Calculated properties

Q: What does r2SCAN+rVV10 give for ZrCp(NMe2)3 adsorbed on fluorinated anatase TiO2(101), with 5.2 terminal F and 5.2 bridging F per nm² (adsorbed as the whole molecule, 0.86 per square nanometre) (remark: the gap nearly closes, so it's sensitive to the cell and method)?
A: The shortest bond from adsorbate Zr to surface F is 2.26 angstrom, the largest Δd(Zr-N) on adsorption is 0.115 angstrom, the largest Δd(Zr-C) on adsorption is -0.086 angstrom and the largest C-C bond length change, adsorbed minus free molecule is 0.012 angstrom.

Q: What does r2SCAN+rVV10 give for Zr(NMe2)4 adsorbed on fluorinated rutile SnO2(110), with 4.7 terminal F and 4.7 bridging F per nm² (adsorbed as the whole molecule, 0.78 per square nanometre) (remark: a lower structure may have been missed; at best metastable, as a reacted form is lower in r2SCAN+rVV10)?
A: The shortest bond from adsorbate Zr to surface F is 2.14 angstrom and the largest Δd(Zr-N) on adsorption is 0.255 angstrom.